First-principles data

At the rev-vdW-DF2 level, the reaction HCOOH* → CHOH* + O* on Ru(10-15) precovered with 1.2 dmbd per nm² (1.69 nm² cell, dmbd: 2,3-dimethylbutadiene) (remark: this method missed its lab check on clean surfaces' barriers; an adsorbed state may be short-lived) shows an activation barrier from the adsorbed reactant of 0.75 eV. At the rev-vdW-DF2 level, the reaction Ir(MeCp)* → Ir* + (MeCp)* on Ir(100) (remark: this method missed its lab check) shows an activation barrier from the adsorbed reactant of 1.47 eV. At the optB88-vdW//rev-vdW-DF2 level, the reaction Ni(CH2CHCH2)(Cp)* → Ni(CH2CHCH)(Cp)* + H* on Al/Ni-terminated NiAl(110) precovered with 3.0 (Cp) per nm² (1.64 nm² cell) (remark: the same calculation in rev-vdW-DF2 missed its lab check on clean surfaces' barriers; the barrier may be too high, as the path starts above the reactants' lowest state) shows an activation barrier from the adsorbed reactant of 1.66 eV and an energy of the transition state relative to the gas-phase reactant of 0.94 eV. At the optB88-vdW//rev-vdW-DF2 level, the dissociation of adsorbed CH₃CHC into adsorbed CH₂CHC and H on Mo/Si-terminated tetragonal MoSi₂(110) (remark: the same calculation in rev-vdW-DF2 missed its lab check) shows an activation barrier from the adsorbed reactant of 0.82 eV. According to optB88-vdW//rev-vdW-DF2, F elimination from adsorbed SiCl₂F₂ to adsorbed SiCl₂F on Si-terminated ZrSi₂(021) (lattice axes c < a < b) (remark: the same calculation in rev-vdW-DF2 missed its lab check; DFT didn't follow the whole path) has an activation barrier from the adsorbed reactant of 0.54 eV and an energy of the transition state relative to the gas-phase reactant of 0.14 eV. At the RPBE//rev-vdW-DF2 level, the dissociation of adsorbed CH₃CH(CH₃)OH into adsorbed CH₃CH(CH₂)OH and H on Br-precovered Mo(110) (5.3 Br atoms per nm²) (cell cross-section 1.12 nm^2) (remark: the layer rearranges into a higher form than its reference, and a lower one may exist; the reactant is unbound in this method, so this means little) shows an activation barrier from the adsorbed reactant of 1.19 eV. At the optB88-vdW//rev-vdW-DF2 level, the reaction Zr(N(CH3)2)3(Cp)* → Zr(N(CH3)2)3* + (Cp)* on Al-terminated D023-ZrAl3(110) (remark: the same calculation in rev-vdW-DF2 missed its lab check; only an estimate, as no saddle converged) shows an activation barrier from the adsorbed reactant of 1.25 eV and an energy of the transition state relative to the gas-phase reactant of -0.49 eV. At the rev-vdW-DF2 level, cleavage of hydrogen from surface-bound CH₃CHCH₂, with CH₃CHCH and H both staying adsorbed, on Ni₂Al₃(101̄1) terminated by aluminum (remark: this method missed its lab check) shows an activation barrier from the adsorbed reactant of 1.28 eV and an energy of the transition state relative to the gas-phase reactant of -0.29 eV. According to r2SCAN+rVV10//rev-vdW-DF2, PtF₆(ads) → PtF₅(ads) + F(ads) on Si-terminated PtSi(011), axes b < a < c, at an Pt precoverage of 17.7 nm⁻² (cell cross-section 1.58 nm^2) (remark: the same calculation in rev-vdW-DF2 missed its lab check on clean surfaces' barriers) has an activation barrier from the adsorbed reactant of 0.91 eV, an energy of the transition state relative to the gas-phase reactant of -3.53 eV and an energy of the transition state less that on the clean surface, both relative to the gas of 3.65 eV. According to RPBE//rev-vdW-DF2, the reaction (Cp)* → cyclo[CCHCHCHCH]* + H* on Mo/N-terminated β-Mo2N(001) has an activation barrier from the adsorbed reactant of 0.61 eV. At the RPBE//rev-vdW-DF2 level, the reaction AlCpI* → AlI* + (Cp)* on Al/Cu-terminated θ-CuAl2(101) shows an activation barrier from the adsorbed reactant of 0.13 eV. According to RPBE//rev-vdW-DF2, the reaction TiCpCl2* → TiCpCl* + Cl* on Si/Ti-terminated Ti5Si3(0001) (remark: the program warned about an electronic state; an adsorbate's ring lies on the surface, and has nearly left its metal) has an activation barrier from the adsorbed reactant of 0.35 eV. At the optB88-vdW//rev-vdW-DF2 level, cleavage of SiCl₄* into SiCl₃* and Cl* on CsCl-structured RuSi(110) with Ru/Si termination and 14.4 preadsorbed Si per nm² (cell cross-section 0.97 nm^2) (remark: the same calculation in rev-vdW-DF2 missed its lab check on clean surfaces' barriers; DFT didn't follow the whole path) shows an activation barrier from the adsorbed reactant of 0.82 eV and an energy of the transition state relative to the gas-phase reactant of 0.28 eV. According to optB88-vdW//rev-vdW-DF2, the reaction W((CH3)3CN)2(N(CH3)2)2* → W((CH3)3CN)2(N(CH3)2)* + N(CH3)2* on Si-terminated tetragonal WSi2(112) (remark: the same calculation in rev-vdW-DF2 missed its lab check; the saddle has no imaginary mode on a rigid slab; the surface itself rearranges; the barrier may be too low, as DFT didn't follow the whole path) has an activation barrier from the adsorbed reactant of 0.29 eV and an energy of the transition state relative to the gas-phase reactant of -2.97 eV. At the r2SCAN+rVV10//rev-vdW-DF2 level, the reaction SiH2Cl2* → SiH2Cl* + Cl* on Si-terminated C54-TiSi2(111) precovered with 4.4 CH3CH(CH3)O per nm² (1.36 nm² cell) (remark: the same calculation in rev-vdW-DF2 missed its lab check on clean surfaces' barriers; the surface itself rearranges; the layer rearranges into a lower form than its reference; an adsorbed state may be short-lived; the layer has a lower arrangement that the search missed; counts from the reactant's rearranged layer; the top may be too high, as its layer is in a higher form than the reactant's; the search may have missed a lower arrangement of the layer; getting through the layer probably has a higher barrier) shows an activation barrier from the adsorbed reactant of 1.28 eV. According to rev-vdW-DF2, the reaction CoCp(CO)2* → Co(cyclo[CCHCHCHCH])(CO)2* + H* on Si-terminated CoSi2(111) precovered with 6.1 Co per nm² (cell cross-section 1.49 nm^2) (remark: this method missed its lab check on clean surfaces' barriers; an adsorbed state may be short-lived; it may split as it lands) has an activation barrier from the adsorbed reactant of 0.73 eV.